| crystal | space group | system | theory | remark | result |
|---|---|---|---|---|---|
| pristine (111) facet of Ir | - | ordered monolayer of the thiol C11H22S (R-SH → RS* + ½ H2, R = undec-10-enyl), molecules packed at 3.93 per nm², 1 to a cell | r2SCAN+rVV10 on rev-vdW-DF2 geometries | not checked against measurements | work function of the uncoated surface 5.63 eV |
| substitutional Ga on an Hf site near the amorphous HfO2/amorphous InGaZnO4 interface | - | within a-HfO2, 0.6 Å beyond interface 2, first shell of 8 O | TASK | one site in one model; a metastable level in HSE06; the glass itself may hold the carrier; involves a charge at which the stack's own anions bond to each other; the same calculation in HSE06 missed its lab check | transition level above valence band of amorphous InGaZnO4 (+1/0) 0.57 eV |
| bare Cu(111) | - | band of the Ru-O stretch of O bonded to Ru (one mode per cell) at the reacting site after the step RuO4 → RuO3* + O*, 0.9 nm² cell | r2SCAN+rVV10 | not checked against measurements; the product may have lower forms | infrared intensity (per cell, field normal to the surface) 120 km/mol |
| amorphous indium gallium zinc oxide (In:Ga:Zn = 3:1:2 in atomic ratio) with interstitial oxygen | - | average over sites | HSE06 (relaxed in HSE06) | a learned potential made the glass; not checked against measurements; it may sooner change its charge at some sites; a lower hop is often missed; the sites that gave a value needn't be typical | lowest single-hop barrier (charge -2, the spare oxide ion moves on) 0.64 eV |
| alpha-Al2O3 | R-3c, rhombohedral | defect pair of Hf incorporated on the Al sublattice and an O monovacancy, most stable configuration of each charge state | DFT-HSE06 | not checked against measurements | change in formation energy at a hydrostatic volume change of -1.5% (charge +1, Fermi level at the valence band top) 156 meV; change in formation energy at a hydrostatic volume change of +1.5% (charge +1, Fermi level at the valence band top) -159 meV; change in formation energy at -2% biaxial strain in the (001) plane (charge +1, Fermi level at the valence band top) 465 meV; change in formation energy at +2% biaxial strain in the (001) plane (charge +1, Fermi level at the valence band top) -268 meV; change in formation energy at -1% strain under uniaxial stress along [100] in the most favourable orientation (charge +1, Fermi level at the valence band top) 77 meV; change in formation energy at +1% strain under uniaxial stress along [100] in the most favourable orientation (charge +1, Fermi level at the valence band top) -51 meV |
| reaction Al(C2H5)(MeCp)* → Al(C2H5)* + (MeCp)* on Al-terminated D023-ZrAl3(110) | - | - | rev-vdW-DF2 | this method missed its lab check; no saddle, as the path falls straight to the products; the top lies below the separated reactants or products | energy of the proposed path's top above the adsorbed reactant -0.06 eV |
| borophosphosilicate glass with three B and two P to 14 Si (modelled as Si28B6P4O75) | - | reaction P=O + HCl → P(Cl)-OH of one molecule with one P=O bond, at one 1.45 Å bond picked as typical, with the attacked P bonded to O at 1.45, O at 1.57, O at 1.57 and O at 1.58 Å, and the double bond's O to 1 P | r2SCAN on r2SCAN+rVV10 geometries | barely checked against measurements; the glass is a bond-switching model; probably about 0.2 eV too low, to judge by coupled cluster on molecules | transition-state energy (relative to the free gas and the empty glass) 1.18 eV; activation barrier (from the molecule's lowest state beside the bond) 1.51 eV |
| near-interface H interstitial in SiO2/Si(110) | - | Δz = 0.3 Å into Si from interface 1, 1 Si bonded in the +1 state, 1 Si in the -1 state | TASK | one site in one model; its rebonding leaves an atom further out short of a bond; the same calculation in HSE06 missed its lab check | effective correlation energy U (charge 0) -0.84 eV |
| wurtzite GaN | P63mc | Sc on Ga's site next to Zn on Ga's site, charge 0, spin 1/2, about Cs symmetry, nucleus: Ga with 4 N at 1.93 to 1.96 Å, 1.95 Å from the atom with the most spin, mean of 2 alike | r2SCAN on HSE06 geometries | the isotropic part lacks core polarization; in a test radical the isotropic part was over 25% off the all-electron value | isotropic ⁶⁹Ga hyperfine coupling a -74.0 MHz; axial ⁶⁹Ga hyperfine coupling b (A∥ = a + 2b) 1.71 MHz |
| dimerized Si(100) (2×1) with a monolayer of H, one on each dimer atom | - | C atom (in C5H7CuO2; bonded to H and 2 C) of the adsorbed product of the step Si-H* + Cu(acac)2 → Si-Cu(acac)* + Hacac, coverage 0.85 × 10¹⁴ cm⁻² | r2SCAN on r2SCAN+rVV10 geometries | the product may have lower forms | Bader charge of C (ground state) -0.04 e; Bader charge of C (with the core hole, counting its charge) -1.29 e; adsorbate's gain of Bader electrons with the core hole (which overstates the charge transfer) 0.24 |
| monoclinic ZrO2 | P21/c, monoclinic | defect pair of La incorporated on the Zr sublattice and H at an interstitial site, charge +1, spin 1/2, about C1 symmetry, nucleus: Zr with 7 O at 2.03 to 2.45 Å, 2.06 Å from the atom with the most spin | r2SCAN on HSE06 geometries | a lower, rearranged state exists; the isotropic part lacks core polarization; in a test radical the isotropic part was over 25% off the all-electron value | axial ⁹¹Zr hyperfine coupling b (A∥ = a + 2b) 0.74 MHz |
| hydroxylated bixbyite Y2O3(111), with 3.1 bridging OH per nm² | - | surface Y atom (bonded to 5 O, and to O of the adsorbate; 1.5 Å below the adsorbate-free surface's top heavy atom) beside reacted acetylacetone (enol) (split into C5H7O2 (on Y) and H (on O)), coverage 0.52 per nm² | PBEsol ΔSCF on r2SCAN+rVV10 geometries | its lab check passed, but had no case like this; other products may be lower; less sure for a transition metal in a compound | core-level Y 3d5/2 binding-energy shift (relative to the substrate's own line) 0.37 eV |
| amorphous HfO2 surface model (OH coverage = 6.7 nm⁻²) | - | band of the Hf-O stretch of O bonded to Hf and Mo (mixed with the Mo-O stretch of OH bonded to Hf and Mo; Hf-O stretch of OH bonded to Hf and Mo; the higher in wavenumber of 2 such; one mode per cell) at the reacting site after the step O-H* + MoO2Cl2 → O-MoO2Cl* + HCl, A_cell = 1.2 nm² | DFT-PBEsol | one small patch, and a learned potential made the glass; the product may have lower forms | mean length of the stretching bonds 2.142 Å |
| a-Si2N2O (1.7 NH2 nm⁻², 3.4 OH nm⁻², 3.4 NH nm⁻²) | - | etch step (*NH)(*O)Si(OH)2 + H2O(g) → (*NH)Si(OH)3 + *OH (H2O breaking the Si-O back bond, with a neighbouring group of the surface as the proton's relay; once the site has reacted with 1 H2O), reaction site: Si, initial bonds to O: 1.62, 1.63 and 1.66 Å, to N: 1.71 Å, bond broken: 1.66 Å, cell area: 1.18 nm² | HSE06-D3(BJ)//r2SCAN+rVV10 | its edge-sharing tetrahedra may be unusually reactive; one patch of a glass that a learned potential made; one site of one small amorphous model; the surface is metastable, as it has a lower form | theoretical gap of the thin slab with its surface states (with the products adsorbed) 4.99 eV |
| amorphous Ga-Zn oxide (Ga:Zn = 1:2) | - | O atom (neighbours Ga at 1.84 Å (which has 4 O), Ga at 1.84 Å (4 O), Ga at 1.96 Å (5 O)), defect-free, quenched sample 4, 1 eV broadening, energy scale calibrated to ZnO's measured peak | r2SCAN with a full core hole | such values missed their lab check; a learned potential made the glass | onset of the O K-edge absorption (where the cross-section reaches 0.25 Mb) 532.57 eV; centroid of the O K-edge absorption (over 528 to 548 eV) 539.12 eV; peak energy of the O K-edge absorption (1st of 3 peaks) 534.2 eV; peak energy of the O K-edge absorption (2nd of 3 peaks) 536.9 eV; peak energy of the O K-edge absorption (3rd of 3 peaks) 540.4 eV |
| reaction of H2O2 with HfF3–OHf(OH)3 (model compound for HfO2) in water that cleaves the Hf–O linkage but not the reagent's O–O bond | - | with 3 extra explicit water molecules and 1 M etchant, route where the new group first attaches to the metal | PBE0-D3(BJ)/SMD//B3LYP-D4 | this method missed its lab check; includes the metal's uptake of water; the metal may hold too few waters; forms with a further bridge, which can be much lower, were left out | Gibbs energy of the reactant complex relative to the separated reactants (25 °C) -84.3 kJ/mol; Gibbs energy of the first transition state relative to the separated reactants (Hf-O forms, 25 °C) -59.9 kJ/mol; Gibbs energy of the first intermediate relative to the separated reactants (with the bond whole and a new group other than water on the metal, 25 °C) -94.9 kJ/mol; Gibbs energy of the second transition state relative to the separated reactants (H transfer, 25 °C) -95.1 kJ/mol; Gibbs energy of the second intermediate relative to the separated reactants (with the bond whole and a new group other than water on the metal, 25 °C) -111.7 kJ/mol; Gibbs energy of the third intermediate relative to the separated reactants (with the bond whole and a new group other than water on the metal, 25 °C) -105.1 kJ/mol |